antiperovskite PbLa3C | DFT (r2SCAN) | magnetization M: 0.00 μB/atom